Task: estimate the vdW-DF2 result for Ba₃HfZrTiO₉ (space group P3m1) (biaxially strained by +2% in the (0001) plane, cell otherwise fixed).
Answer: strain energy 12.09 meV atom⁻¹ and average in-plane normal stress (+ tensile, − compressive) 6.462 GPa

Q: What does HSE06 give for CaHfN2 (space group I41/amd)?
A: The computed smallest valence-to-conduction band gap at the same k-point is 1.077 eV and the reciprocal of the direction-averaged inverse hole effective mass is 0.408 m_0.